Computed values

With ωB97M-V/SMD//B3LYP-D4 with no outer waters, we obtain for [Zr(C$_{2}$H$_{4}$NO$_{2}$)$_{2}$(OH)$_{3}$]⁻(aq) (pentagonal bipyramidal, singlet, ligand bound by 2 amine N and 2 carboxyl O; ligand, in any protonation state: glycinate) a smallest Wiberg index between zirconium and a coordinated carboxyl oxygen of 0.38, a highest Wiberg bond index for coordination of the ligand's carboxyl oxygen to zirconium of 0.41, a WBI(Zr–N_amine) of 0.33, a lowest Zr–OH Wiberg bond index of 0.73 and a largest Wiberg index between zirconium and any coordinated OH⁻ of 0.75.